First-principles data

crystal  space group  system  measured  functional  remark  result
Hf4InC2Sb  -  film, in (11-20) orientation,, about 8 Å thick (on the ordered crystal's own axes), with P for the outermost Sb  -  DFT (PBEsol)  -  density of states within about 0.2 eV of the Fermi level 0.528 states/eV per atom
InGa3TeSe3  P3m1, No. 156  Bi incorporated on the Te sublattice (BiTe), 1 in 4  -  HSE06+D3(BJ)  -  computed widest gap near the Fermi level 0.395 eV; computed gap between filled and empty levels 0.000 eV
TiNiAl6  C2, No. 5  -  -  BLYP  doubtful: it includes the strain energy of another functional's geometry  formation energy -0.3 eV/atom
CdZn2STe2  P3m1, No. 156  -  -  SevenNet-0 (machine-learned potential)  -  formation energy -0.5 eV/atom
Ga6Al2P4SbAs3  Cm, No. 8  -  -  hybrid DFT (HSE06)  -  density 4.396 g/cm³; mean distance to the nearest neighbour 2.400 Å; lattice constant a 13.06 Å; lattice constant b 7.933 Å; lattice constant c 9.473 Å; β of the conventional cell 133.5 °
ordered ZnS0.25Se0.75(010) surface  Cm, No. 8  7.9 Å film  -  BEEF-vdW  -  ionization energy 6.1 eV
stannite Cu2HgSiTe4  -  -  a = 6.092, c = 11.831 Å (stannite, 300 K)  DFT (r2SCAN)  -  lattice constant a 6.152 Å; lattice constant c 11.84 Å
Gd2TaNbO8  P2, No. 3  -  -  BEEF-vdW  doubtful: it includes the strain energy of another functional's geometry  energy of mixing from GdTaO4 and GdNbO4 in the P2/c structure 0.376 meV/atom